DFT-LDA run on Ba₂BiTaO₆ (space group P4/mmm, tetragonal) finished: E_form = -2.82 eV atom⁻¹